Relaxed structures from a DFT study of the reaction OH* + MeOH → OMe* + H2O (surface group's replacement) on hydroxylated bixbyite Y2O3(111), with 3.1 bridging OH per nm²

They can include metastable forms, forms that only their symmetry keeps from distorting, and reference structures, such as a clean host or a free molecule. Many lattices were held, and may come from another functional. Learned potentials proposed many of the starting structures, and made any amorphous part.

A slab (1 C, 14 H, 78 O and 48 Y atoms), relaxed in r2SCAN+rVV10 with the first 49 atoms held:
141
Lattice="14.9658 0 0 -7.4829 12.9608 0 0 0 25" pbc="T T F"
H -1.825 3.313 6.002
H 5.525 9.718 6.001
H -3.696 12.884 6
H 0.259 6.599 6.153
H -1.896 9.438 6.152
H 1.63 9.884 6.155
O -1.912 3.443 6.949
O 5.454 9.577 6.948
O -3.539 12.894 6.947
O 0.044 6.606 7.089
O -1.782 9.615 7.089
O 1.737 9.692 7.09
O 3.625 6.319 7.573
O -3.821 6.657 7.573
O 0.195 12.936 7.573
O 10.947 0.073 7.771
O 9.253 3.141 7.771
O 2.074 3.438 7.77
O 5.58 3.372 7.772
O 7.615 6.438 7.772
O 9.425 9.44 7.77
Y -1.958 5.545 8.085
Y 3.656 8.487 8.086
Y -1.699 11.879 8.085
Y 3.739 2.058 8.239
Y 7.326 2.067 8.162
Y 11.31 2.204 8.24
Y 9.509 5.306 8.162
Y 5.612 5.577 8.162
Y 7.398 8.688 8.24
Y 1.765 5.472 8.427
Y -0.001 8.637 8.361
Y -3.624 8.691 8.426
Y 1.857 11.748 8.427
Y 0.221 2.395 8.503
Y -5.519 11.567 8.505
Y 5.295 11.95 8.504
O 1.839 0.818 8.775
O 13.335 1.179 8.775
O 7.274 10.954 8.776
O 5.481 0.798 9.087
O 11.531 4.343 9.086
O -0.263 4.528 9.118
O 5.435 7.81 9.087
O 3.69 10.464 9.118
O -3.429 10.92 9.118
O -1.657 7.545 9.301
O 1.773 7.75 9.302
O -0.12 10.617 9.302
O 7.573 2.314 10.311
O 5.701 5.24 10.311
O 9.172 5.395 10.31
O 11.024 1.926 10.482
O 3.64 2.445 10.482
O 7.782 8.58 10.481
O 2.044 5.157 10.648
O -4.037 8.606 10.647
O 1.992 12.151 10.647
O 0.229 2.147 10.738
O -5.737 11.685 10.738
O 5.506 12.081 10.738
Y 2.1 0.946 11.118
Y 13.093 1.342 11.118
Y 7.253 10.663 11.118
Y 5.616 1.342 11.192
Y 10.991 4.189 11.192
Y 5.838 7.42 11.193
Y 0.003 4.321 11.328
Y -3.744 10.792 11.327
Y 3.737 10.8 11.328
Y 7.482 4.317 11.366
Y 9.13 1.216 11.495
Y 3.971 4.442 11.495
Y 1.876 7.293 11.54
Y 9.344 7.294 11.491
Y -2.104 7.683 11.539
Y 0.229 10.938 11.536
O -0.228 6.487 11.916
O 1.976 9.518 11.913
O -1.749 9.908 11.91
O 4.026 0.022 12.015
O 12.929 3.471 12.014
O 5.491 9.457 12.014
O 7.184 0.061 12.194
O 11.32 6.188 12.194
O 3.944 6.704 12.195
O 5.785 3.228 12.402
O 9.273 3.393 12.401
O 7.386 6.329 12.401
O 13.185 0.866 13.358
O 1.643 1.104 13.358
O 7.619 10.981 13.357
O 0.273 4.119 13.537
O -4.047 10.659 13.538
O 3.775 11.134 13.537
O 9.533 0.827 13.595
O 3.434 4.287 13.597
O 9.477 7.837 13.589
O 1.638 7.464 13.862
O -1.837 7.811 13.878
O 0.2 10.648 13.857
Y -1.964 10.02 14.14
Y -1.762 3.156 14.225
Y -0.207 6.238 14.159
Y 2.18 9.657 14.154
Y 5.627 9.854 14.224
Y -3.867 12.903 14.226
Y 7.483 12.956 14.298
Y 3.652 6.431 14.435
Y -3.745 6.577 14.435
Y 0.085 12.908 14.435
Y 11.318 0.144 14.584
Y 1.949 3.082 14.584
Y 9.355 3.051 14.555
Y 5.448 3.329 14.556
Y 7.641 6.571 14.556
Y 9.179 9.72 14.583
O 7.346 2.191 14.937
O -2.066 5.196 14.888
O 9.39 5.262 14.936
O 5.707 5.498 14.939
O 4.011 8.572 14.888
O -1.948 12.144 14.889
O 3.809 1.967 15.111
O 11.354 2.312 15.11
O 7.281 8.672 15.106
O -0.048 2.031 15.574
O 5.744 11.899 15.574
O -5.694 11.976 15.575
O 1.877 5.215 15.711
O -3.971 8.673 15.727
O 2.022 11.981 15.712
H -0.28 2.043 16.507
H 5.85 11.69 16.507
H -5.572 12.176 16.509
H 1.79 5.343 16.66
H 1.954 11.844 16.661
C -3.52 8.797 17.051
H -2.521 9.275 17.119
H -3.434 7.821 17.556
H -4.193 9.415 17.667

A slab (1 C, 14 H, 78 O and 48 Y atoms), relaxed in r2SCAN+rVV10 with the first 49 atoms held:
141
Lattice="14.9658 0 0 -7.4829 12.9608 0 0 0 25" pbc="T T F"
H -1.825 3.313 6.002
H 5.525 9.718 6.001
H -3.696 12.884 6
H 0.259 6.599 6.153
H -1.896 9.438 6.152
H 1.63 9.884 6.155
O -1.912 3.443 6.949
O 5.454 9.578 6.948
O -3.539 12.894 6.947
O 0.044 6.606 7.089
O -1.782 9.615 7.089
O 1.737 9.692 7.09
O 3.625 6.319 7.573
O -3.821 6.657 7.573
O 0.195 12.936 7.573
O 10.947 0.073 7.771
O 9.253 3.142 7.771
O 2.074 3.438 7.77
O 5.58 3.372 7.772
O 7.615 6.438 7.772
O 9.425 9.44 7.77
Y -1.958 5.546 8.085
Y 3.656 8.487 8.086
Y -1.699 11.879 8.085
Y 3.739 2.058 8.239
Y 7.326 2.067 8.162
Y 11.31 2.204 8.24
Y 9.509 5.306 8.162
Y 5.612 5.577 8.162
Y 7.398 8.688 8.24
Y 1.765 5.472 8.426
Y -0.001 8.637 8.362
Y -3.624 8.691 8.426
Y 1.857 11.748 8.427
Y 0.221 2.395 8.503
Y -5.519 11.567 8.505
Y 5.295 11.95 8.504
O 1.839 0.818 8.775
O 13.334 1.179 8.775
O 7.274 10.954 8.776
O 5.481 0.798 9.087
O 11.531 4.343 9.086
O -0.264 4.528 9.118
O 5.435 7.81 9.087
O 3.69 10.464 9.118
O -3.429 10.92 9.118
O -1.657 7.545 9.301
O 1.773 7.75 9.302
O -0.12 10.617 9.302
O 7.571 2.314 10.309
O 5.698 5.239 10.31
O 9.169 5.394 10.309
O 11.026 1.926 10.48
O 3.639 2.444 10.482
O 7.781 8.579 10.48
O 2.041 5.157 10.649
O -4.039 8.607 10.649
O 1.996 12.153 10.643
O 0.23 2.148 10.738
O -5.735 11.683 10.739
O 5.508 12.082 10.737
Y 2.101 0.946 11.118
Y 13.095 1.342 11.117
Y 7.253 10.661 11.117
Y 5.616 1.341 11.192
Y 10.992 4.19 11.191
Y 5.835 7.419 11.192
Y 0.002 4.322 11.329
Y -3.746 10.79 11.332
Y 3.741 10.8 11.326
Y 7.479 4.316 11.366
Y 9.132 1.22 11.49
Y 3.969 4.441 11.495
Y 1.872 7.294 11.542
Y 9.341 7.291 11.49
Y -2.109 7.683 11.542
Y 0.239 10.943 11.526
O -0.235 6.49 11.923
O 1.98 9.518 11.909
O -1.74 9.91 11.901
O 4.026 0.017 12.016
O 12.929 3.47 12.014
O 5.491 9.457 12.011
O 7.188 0.064 12.189
O 11.318 6.188 12.191
O 3.94 6.703 12.195
O 5.783 3.227 12.401
O 9.274 3.391 12.397
O 7.38 6.326 12.399
O 13.189 0.864 13.357
O 1.646 1.103 13.359
O 7.622 10.978 13.355
O 0.272 4.122 13.538
O 3.777 11.134 13.534
O 9.54 0.829 13.589
O 3.431 4.285 13.597
O 9.461 7.826 13.586
O -4.03 10.649 13.557
O 0.216 10.66 13.845
O 1.633 7.467 13.864
O -1.85 7.823 13.897
Y -1.924 10.038 14.118
Y -1.76 3.155 14.224
Y -0.213 6.241 14.164
Y 2.187 9.659 14.153
Y 5.628 9.853 14.222
Y -3.864 12.9 14.229
Y 7.486 12.952 14.298
Y 3.648 6.429 14.435
Y -3.761 6.57 14.442
Y 0.095 12.918 14.431
Y 11.324 0.145 14.581
Y 9.358 3.05 14.552
Y 1.948 3.08 14.584
Y 5.447 3.327 14.556
Y 7.633 6.566 14.555
Y 9.176 9.704 14.586
O 7.349 2.193 14.936
O -2.069 5.195 14.882
O 9.379 5.251 14.929
O 5.7 5.495 14.943
O 4.011 8.57 14.884
O -1.936 12.156 14.88
O 3.808 1.965 15.113
O 11.357 2.31 15.11
O 7.27 8.667 15.1
O -0.046 2.028 15.574
O 5.748 11.896 15.573
O -5.688 11.969 15.576
O 1.871 5.217 15.71
O 2.028 11.982 15.709
O -4.074 8.574 15.767
H -0.279 2.041 16.507
H 5.854 11.686 16.505
H -5.58 12.169 16.511
H 1.788 5.344 16.66
H -2.201 8.56 16.675
H 1.968 11.854 16.66
C -3.222 8.98 16.798
H -3.117 10.082 16.853
H -3.563 8.65 17.792

A slab (1 C, 14 H, 78 O and 48 Y atoms), relaxed in r2SCAN+rVV10 with the first 49 atoms held:
141
Lattice="14.9658 0 0 -7.4829 12.9608 0 0 0 25" pbc="T T F"
H -1.825 3.313 6.002
H 5.525 9.718 6.001
H -3.696 12.884 6
H 0.259 6.599 6.153
H -1.896 9.438 6.152
H 1.63 9.884 6.155
O -1.912 3.443 6.949
O 5.454 9.578 6.948
O -3.539 12.894 6.947
O 0.044 6.606 7.089
O -1.782 9.615 7.089
O 1.737 9.692 7.09
O 3.625 6.319 7.573
O -3.821 6.657 7.573
O 0.195 12.936 7.573
O 10.947 0.073 7.771
O 9.253 3.142 7.771
O 2.074 3.438 7.77
O 5.58 3.372 7.772
O 7.615 6.438 7.772
O 9.425 9.44 7.77
Y -1.958 5.546 8.085
Y 3.656 8.487 8.086
Y -1.699 11.879 8.085
Y 3.739 2.058 8.239
Y 7.326 2.067 8.162
Y 11.31 2.204 8.24
Y 9.509 5.306 8.162
Y 5.612 5.577 8.162
Y 7.398 8.688 8.24
Y 1.765 5.472 8.426
Y -0.001 8.637 8.362
Y -3.624 8.691 8.426
Y 1.857 11.748 8.427
Y 0.221 2.395 8.503
Y -5.519 11.567 8.505
Y 5.295 11.95 8.504
O 1.839 0.818 8.775
O 13.334 1.179 8.775
O 7.274 10.954 8.776
O 5.481 0.798 9.087
O 11.531 4.343 9.086
O -0.264 4.528 9.118
O 5.435 7.81 9.087
O 3.69 10.464 9.118
O -3.429 10.92 9.118
O -1.657 7.545 9.301
O 1.773 7.75 9.302
O -0.12 10.617 9.302
O 7.571 2.314 10.309
O 5.697 5.239 10.31
O 9.169 5.393 10.309
O 11.026 1.926 10.48
O 3.639 2.444 10.482
O 7.781 8.579 10.48
O 2.041 5.157 10.649
O -4.039 8.608 10.649
O 1.996 12.153 10.643
O 0.23 2.148 10.738
O -5.736 11.683 10.74
O 5.508 12.082 10.737
Y 2.101 0.946 11.118
Y 13.094 1.342 11.117
Y 7.253 10.662 11.117
Y 5.616 1.341 11.192
Y 10.992 4.19 11.191
Y 5.835 7.419 11.192
Y 0.001 4.322 11.33
Y -3.746 10.79 11.331
Y 3.74 10.8 11.326
Y 7.479 4.316 11.366
Y 9.132 1.22 11.49
Y 3.969 4.441 11.495
Y 1.872 7.293 11.542
Y 9.341 7.291 11.489
Y -2.109 7.683 11.543
Y 0.239 10.943 11.527
O -0.235 6.49 11.923
O 1.98 9.518 11.909
O -1.74 9.911 11.901
O 4.026 0.018 12.016
O 12.929 3.47 12.015
O 5.49 9.457 12.011
O 7.188 0.064 12.189
O 11.318 6.189 12.19
O 3.94 6.704 12.196
O 5.782 3.227 12.401
O 9.274 3.391 12.397
O 7.379 6.326 12.399
O 13.188 0.864 13.357
O 1.646 1.103 13.36
O 7.62 10.978 13.355
O 0.272 4.122 13.539
O 3.777 11.135 13.535
O 9.54 0.829 13.59
O 3.432 4.285 13.597
O 9.461 7.826 13.586
O -4.031 10.65 13.556
O 0.215 10.661 13.844
O 1.632 7.467 13.864
O -1.85 7.824 13.896
Y -1.925 10.039 14.118
Y -1.761 3.155 14.225
Y -0.214 6.241 14.165
Y 2.186 9.658 14.152
Y 5.628 9.854 14.221
Y -3.865 12.901 14.229
Y 7.486 12.953 14.298
Y 3.648 6.43 14.435
Y -3.76 6.57 14.442
Y 0.095 12.919 14.43
Y 11.323 0.144 14.583
Y 9.357 3.049 14.552
Y 1.948 3.081 14.585
Y 5.447 3.328 14.556
Y 7.634 6.568 14.556
Y 9.175 9.705 14.584
O 7.348 2.193 14.936
O -2.07 5.195 14.884
O 9.379 5.251 14.925
O 5.7 5.495 14.94
O 4.01 8.571 14.884
O -1.936 12.156 14.88
O 3.808 1.965 15.113
O 11.357 2.31 15.11
O 7.27 8.668 15.1
O -0.047 2.028 15.574
O 5.747 11.897 15.574
O -5.689 11.968 15.576
O 1.871 5.217 15.711
O 2.026 11.984 15.71
O -4.075 8.578 15.765
H -0.281 2.04 16.507
H 5.854 11.686 16.506
H -5.582 12.167 16.511
H 1.791 5.341 16.662
H -2.195 8.641 16.662
H 1.961 11.853 16.661
C -3.237 9.006 16.798
H -3.187 10.11 16.872
H -3.552 8.638 17.787

A slab (1 C, 14 H, 78 O and 48 Y atoms), relaxed in r2SCAN+rVV10 with the first 49 atoms held:
141
Lattice="14.9658 0 0 -7.4829 12.9608 0 0 0 25" pbc="T T F"
H -1.825 3.313 6.002
H 5.525 9.718 6.001
H -3.696 12.884 6
H 0.259 6.599 6.153
H -1.896 9.438 6.152
H 1.63 9.884 6.155
O -1.912 3.443 6.949
O 5.454 9.578 6.948
O -3.539 12.894 6.947
O 0.044 6.606 7.089
O -1.782 9.615 7.089
O 1.737 9.692 7.09
O 3.625 6.319 7.573
O -3.821 6.657 7.573
O 0.195 12.936 7.573
O 10.947 0.073 7.771
O 9.253 3.142 7.771
O 2.074 3.438 7.77
O 5.58 3.372 7.772
O 7.615 6.438 7.772
O 9.425 9.44 7.77
Y -1.958 5.546 8.085
Y 3.656 8.487 8.086
Y -1.699 11.879 8.085
Y 3.739 2.058 8.239
Y 7.326 2.067 8.162
Y 11.31 2.204 8.24
Y 9.509 5.306 8.162
Y 5.612 5.577 8.162
Y 7.398 8.688 8.24
Y 1.765 5.472 8.426
Y -0.001 8.637 8.362
Y -3.624 8.691 8.426
Y 1.857 11.748 8.427
Y 0.221 2.395 8.503
Y -5.519 11.567 8.505
Y 5.295 11.95 8.504
O 1.839 0.818 8.775
O 13.334 1.179 8.775
O 7.274 10.954 8.776
O 5.481 0.798 9.087
O 11.531 4.343 9.086
O -0.264 4.528 9.118
O 5.435 7.81 9.087
O 3.69 10.464 9.118
O -3.429 10.92 9.118
O -1.657 7.545 9.301
O 1.773 7.75 9.302
O -0.12 10.617 9.302
O 7.571 2.314 10.309
O 5.697 5.239 10.31
O 9.169 5.393 10.309
O 11.026 1.926 10.48
O 3.639 2.444 10.482
O 7.78 8.579 10.48
O 2.041 5.157 10.649
O -4.039 8.608 10.65
O 1.996 12.153 10.643
O 0.23 2.148 10.738
O -5.735 11.683 10.74
O 5.508 12.082 10.737
Y 2.101 0.946 11.119
Y 13.094 1.342 11.117
Y 7.253 10.662 11.117
Y 5.616 1.341 11.192
Y 10.992 4.19 11.191
Y 5.835 7.418 11.192
Y 0.001 4.322 11.33
Y -3.746 10.79 11.332
Y 3.741 10.8 11.326
Y 7.479 4.316 11.366
Y 9.132 1.22 11.489
Y 3.969 4.441 11.495
Y 1.871 7.293 11.542
Y 9.34 7.291 11.489
Y -2.11 7.683 11.543
Y 0.24 10.944 11.526
O -0.235 6.49 11.923
O 1.98 9.518 11.909
O -1.739 9.911 11.9
O 4.026 0.017 12.018
O 12.929 3.47 12.014
O 5.49 9.457 12.011
O 7.189 0.064 12.189
O 11.318 6.188 12.19
O 3.939 6.703 12.196
O 5.782 3.226 12.401
O 9.274 3.391 12.397
O 7.378 6.325 12.399
O 13.189 0.865 13.357
O 1.646 1.102 13.36
O 7.62 10.979 13.355
O 0.271 4.122 13.539
O 3.777 11.135 13.534
O 9.54 0.83 13.589
O 3.431 4.285 13.597
O 9.459 7.825 13.584
O -4.029 10.648 13.559
O 0.217 10.662 13.844
O 1.632 7.467 13.864
O -1.851 7.824 13.899
Y -1.921 10.04 14.117
Y -1.761 3.155 14.225
Y -0.214 6.241 14.166
Y 2.187 9.658 14.152
Y 5.628 9.854 14.221
Y -3.865 12.9 14.23
Y 7.486 12.953 14.299
Y 3.648 6.43 14.435
Y -3.762 6.569 14.443
Y 0.095 12.919 14.429
Y 11.323 0.145 14.581
Y 9.357 3.049 14.552
Y 1.948 3.081 14.585
Y 5.447 3.327 14.556
Y 7.634 6.567 14.556
Y 9.174 9.703 14.585
O 7.348 2.193 14.935
O -2.07 5.195 14.884
O 9.378 5.25 14.928
O 5.699 5.495 14.94
O 4.01 8.57 14.883
O -1.935 12.156 14.88
O 3.808 1.965 15.113
O 11.357 2.31 15.109
O 7.269 8.668 15.1
O -0.047 2.028 15.574
O 5.746 11.898 15.573
O -5.69 11.968 15.576
O 1.87 5.217 15.711
O 2.028 11.986 15.71
O -4.088 8.564 15.769
H -0.282 2.041 16.507
H 5.851 11.687 16.506
H -5.581 12.164 16.511
H 1.791 5.342 16.661
H -2.223 8.55 16.696
H 1.966 11.858 16.661
C -3.237 8.992 16.792
H -3.112 10.094 16.805
H -3.594 8.709 17.795
